Simulation summary

MgPtGa (space group P63/mmc) / DFT-HSE06 / calculated band-gap energy: 0.0 eV
wolframite-type MnMoO4 / DFT-HSE06 / calculated band-gap energy: 1.7 eV
ScInAl2Sb4 (space group No. 156), superlattice period 1 + 1 / DFT-HSE06 / calculated band-gap energy: 0.0 eV
GeP, sheet, two layers, parallel, P over P / HSE06+D3 / calculated band-gap energy: 1.7 eV
rock-salt YN (space group Fm-3m) / evGW@r²SCAN / calculated band-gap energy: 0.9 eV [measured: band gap 1.5 eV]
Ti6CN2 (space group No. 162) / HISS / calculated band-gap energy: 0.0 eV
Hf2RuRh (space group No. 123), superlattice period 1 + 1 / MS-PBEl / calculated band-gap energy: 0.0 eV
ScCoB2 (space group No. 38) / rVV10 / calculated band-gap energy: 0.0 eV
SbRh3 (space group No. 221) / r²SCAN+rVV10 / calculated band-gap energy: 0.0 eV
Cu2Ni2InSb (space group Imm2), 1 + 1 superlattice / DFT-HSE06 / calculated band-gap energy: 0.0 eV
Ca2ZrSiO6 (space group No. 123), superlattice period 1 + 1 / DFT-PBEsol / calculated band-gap energy: 3.5 eV
Ag2ScAlO4 (space group No. 10), superlattice period 3 + 3 / DFT-HSE06 / calculated band-gap energy: 3.0 eV
MnPtNi2 (space group I-4m2) / OFR2 (remark: not the ground state) / calculated band-gap energy: 0.0 eV
In3Ga3As2Sb4 (space group C222), 1 + 1 superlattice / DFT-PBEsol / calculated band-gap energy: 0.0 eV
ZrO2 (space group No. 137) / DFT-HSE06 / calculated band-gap energy: 5.7 eV [measured: band gap 5.8 eV (tetragonal)]
TiGeO4 (space group No. 4), superlattice period 2 + 2 / DD-RSH-CAM / calculated band-gap energy: 8.3 eV